{"formula": "monoclinic Hf3TiS5Se3", "sg": "Cm, No. 8", "case": "point defect Br(Se) (next to 2 Hf and 1 Ti), on 1 of 9 sublattice sites", "xc": "HSE06+D3(BJ)", "computed widest gap near the Fermi level [eV]": 1.165, "computed gap between filled and empty levels [eV]": 0.000}
{"formula": "MgCd2S3", "sg": "Cmc21", "case": "(100) surface, 6.1 Å film", "xc": "WC", "ionization energy [eV]": 6.10}
{"formula": "cubic RhCoZnAl(110)", "sg": "F-43m, No. 216", "case": "t_film = 4.1 Å", "xc": "PBEsol+SOC", "density of states within about 0.2 eV of the Fermi level [states/eV per atom]": 1.315, "largest spin moment on one atom [μB]": 1.238, "largest orbital moment on one atom, in size [μB]": 0.159}
{"formula": "hexagonal Sc6FeTe2", "sg": "P-62m, No. 189", "case": "point defect Mn(Fe), 25% Mn substitution", "xc": "PBEsol+DMFT", "largest lasting moment of a d shell in the paramagnet [μB]": 0.516, "largest instantaneous moment of a d shell [μB]": 2.131}
{"formula": "hexagonal La3CrAlS7", "sg": "P6_3, No. 173", "case": "neutral point defect V(S) (site 3 of 3), 24-site supercell, all Δμ = 0 relative to the elemental phases", "xc": "r2SCAN", "remark": "doubtful: the cells may differ in a second way, such as a distortion that only some of them made, so their differences needn't come from the stated change", "formation energy [eV]": 3.87}
{"formula": "rhombohedral AlB6N4P3", "sg": "R3m, No. 160", "case": "point defect Si(P) (site 2 of 3), 11.1% Si substitution", "xc": "PBEsol", "density of states within about 0.4 eV of the Fermi level [states/eV per atom]": 0.057}
{"formula": "Y6AuSe5", "sg": "C2/m", "case": "(010) surface, 12.1 Å film", "xc": "PBEsol", "mean distance to the nearest neighbour [Å]": 2.811, "distance between the film's outermost nuclei [Å]": 10.36, "shortest distance between two atoms [Å]": 2.724}
{"formula": "rhombohedral Mg3Zn4S2Se5", "sg": "R3m, No. 160", "case": "point defect Sb(S) (next to 4 Zn), on 1 of 6 sublattice sites", "xc": "r2SCAN+rVV10", "computed widest gap near the Fermi level [eV]": 1.047, "computed gap between filled and empty levels [eV]": 0.243}
{"formula": "tetragonal Fe3PtPdNi3", "sg": "P4mm, No. 99", "case": "neutral point defect Ni(Pt), 32-site supercell, all Δμ = 0 relative to the elemental phases", "xc": "r2SCAN", "formation energy [eV]": 0.73}
{"formula": "cubic TaMn4Rh", "sg": "F-43m, No. 216", "case": "point defect Ni(Rh), on 1 of 4 sublattice sites", "xc": "HSE06", "remark": "doubtful: the cell isn't fully relaxed", "substitution energy [eV]": 1.03}
{"formula": "monoclinic CrPd2O6", "sg": "C2/m, No. 12", "case": "freestanding sheet, 3 layers thick", "xc": "N12", "net magnetic moment [μB/atom]": 0.22}
{"formula": "orthorhombic Ga5As3Se3", "sg": "Pmm2, No. 25", "case": "point defect Hg(Ga) (next to 3 As and 1 Se), on 1 of 30 sublattice sites", "xc": "HSE06", "remark": "doubtful: the run may have ended in a false, metastable or unconverged electronic or spin state", "substitution energy [eV]": 1.91}
{"formula": "tetragonal Zr4FeAg", "sg": "P4/mcc, No. 124", "xc": "AM05", "remark": "doubtful: it includes the strain energy of another functional's geometry", "formation energy [eV/atom]": -0.10}
{"formula": "cubic Ba2AuP", "sg": "Fm-3m, No. 225", "xc": "r2SCAN+D3(BJ)-ATM+SOC", "hole mass (harmonic mean over directions) [m_e]": 0.248}
{"formula": "tetragonal Pd5GaP", "sg": "P4/mmm, No. 123", "xc": "BEEF-vdW", "density of states within about 0.4 eV of the Fermi level [states/eV per atom]": 0.207}
{"formula": "rhombohedral Au5In", "sg": "R32, No. 155", "case": "point defect Pb(In), on 1 of 4 sublattice sites", "xc": "TPSS", "remark": "doubtful", "density of states within about 0.4 eV of the Fermi level [states/eV per atom]": 0.332}
{"formula": "K3InBr4", "sg": "I4/mmm", "case": "(100) surface, 13.1 Å film", "xc": "LDA", "electron affinity [eV]": 2.11}
{"formula": "tetragonal Hf3MoRu2", "sg": "P4/mmm, No. 123", "xc": "r2SCAN", "volume [Å³/atom]": 17.3}
{"formula": "trigonal SrMgAu2Ga2(10-10)", "sg": "P-3m1, No. 164", "case": "t_film = 11.6 Å", "xc": "HSE06", "remark": "doubtful", "density of states within about 0.2 eV of the Fermi level [states/eV per atom]": 0.421}
{"formula": "tetragonal Mg2NiAg", "sg": "P4/mmm, No. 123", "case": "neutral point defect V(Ni), 32-site supercell, all Δμ = 0 relative to the elemental phases", "xc": "PBEsol", "formation energy [eV]": 0.39}
{"formula": "Nb3V2N5", "sg": "P-6m2", "case": "neutral N vacancy (next to 3 Nb and 3 V), 40-atom cell", "xc": "mBEEF", "density of states within about 0.4 eV of the Fermi level [states/eV per atom]": 0.279}
{"formula": "HfNbV2C4", "sg": "R3m", "case": "Mn substituting for V (site 1 of 4), 25% Mn", "xc": "LDA", "remark": "doubtful", "net spin moment of the cell [μB]": 1.841}
{"formula": "hexagonal Pt2Si3", "sg": "P6_3/mmc, No. 194", "case": "point defect Ni(Pt), on 1 of 16 sublattice sites", "xc": "PBEsol", "substitution energy [eV]": 0.33}
{"formula": "Y5Ir2", "sg": "C2/c", "xc": "r2SCAN+SOC", "density of states within about 0.4 eV of the Fermi level [states/eV per atom]": 0.902}
{"formula": "orthorhombic Ti2As(001)", "sg": "Pnma, No. 62", "case": "t_film = 12.2 Å", "xc": "r2SCAN+SOC", "density of states within about 0.2 eV of the Fermi level [states/eV per atom]": 0.866}
{"formula": "monoclinic BiSb3SeTe5", "sg": "Pm, No. 6", "xc": "B3LYP", "computed band gap [eV]": 0.79}
{"formula": "Ba2AgGa3", "sg": "Fmmm", "case": "Sr substituting for Ba (next to 2 Ag and 10 Ga), 1 in 8", "xc": "PBEsol", "density of states within about 0.4 eV of the Fermi level [states/eV per atom]": 0.714}
{"formula": "Ni5Cu6", "sg": "C2/m", "xc": "EAM (force field)", "lowest optical phonon at the zone centre (negative if imaginary) [cm⁻¹]": 121.0}
{"formula": "rhombohedral CaCdC2O6", "sg": "R-3, No. 148", "case": "point defect Lu(Ca), on 1 of 4 sublattice sites", "xc": "HSE06", "remark": "doubtful: it includes the strain energy of another functional's geometry", "substitution energy [eV]": 1.30}
{"formula": "hexagonal Nb2CoAl3", "sg": "P6_3/mmc, No. 194", "xc": "SevenNet-l3i5 (machine-learned potential)", "lowest optical phonon at the zone centre (negative if imaginary) [cm⁻¹]": 96.36}
{"formula": "Zr3N2", "sg": "Immm", "xc": "TM", "density of states within about 0.2 eV of the Fermi level [states/eV per atom]": 0.415}
{"formula": "trigonal Nb5WC2N4", "sg": "P3m1, No. 156", "case": "neutral point defect V(Nb) (site 4 of 5), 48-site supercell", "xc": "PBEsol", "density of states within about 0.4 eV of the Fermi level [states/eV per atom]": 0.274}